θ-Al2O3 (space group C2/m), vacancy of O, on the O site with 3 Al neighbours at a mean 1.83 Å, net spin 1 μB at charge +1 and 0 μB at charge 0, in a metastable form at charge 0 / HISS + one-dimensional multiphonon theory with HSE06 coupling (remark: one charge is never the lowest (negative U); other routes probably dominate; such values missed their lab check badly, and real capture can be far faster) / direct MPE electron capture cross section at room temperature (initial charge +1) 9e-19 cm²
monoclinic hafnia, complex of a La-on-Hf substitution and a C-on-O substitution (La_Hf–C_O), on the O site with 4 Hf neighbours at a mean 2.20 Å, net spin 1 μB at charge 0 and 0 μB at charge -1 / HSE06 + one-dimensional multiphonon theory (remark: the host also self-traps holes; other routes probably dominate; such values missed their lab check badly, and real capture can be far faster) / hole-capture cross section of the -1 charge state at room temperature, direct multiphonon process 3.7e-24 cm² / hole-capture cross section of the -1 charge state at 450 K, direct multiphonon process 9.3e-23 cm² / direct multiphonon hole capture coefficient at room temperature for the defect in charge state -1 2.5e-17 cm³/s / thermal activation energy of σ_p near 300 K, hole capture by the defect in charge state -1 0.18 eV
wurtzite gallium(III) nitride, complex of a Mn-on-Ga substitution and a Ca-on-Ga substitution (Mn_Ga–Ca_Ga), net spin 3 μB at charge 0 and 4 μB at charge -1 / DD-r2SCAN + one-dimensional multiphonon theory with HSE06 coupling (remark: from an extrapolated curve; other routes probably dominate; such values missed their lab check badly, and real capture can be far faster) / hole-capture cross section of the -1 charge state at room temperature, direct multiphonon process 7.6e-17 cm²
monoclinic zirconium dioxide (space group P2₁/c), N-on-O substitution (N_O), on the O site with 3 Zr neighbours at a mean 2.09 Å, net spin 1 μB at charge +2 and 0 μB at charge +1, in a metastable form at charge +1 / DD-r2SCAN + one-dimensional multiphonon theory with HSE06 coupling (remark: it has rearranged away from the named sites; one charge is never the lowest (negative U); the host also self-traps holes; from an extrapolated curve; such values missed their lab check badly, and real capture can be far faster) / hole-capture cross section of the +1 charge state at room temperature, direct multiphonon process 4.2e-21 cm²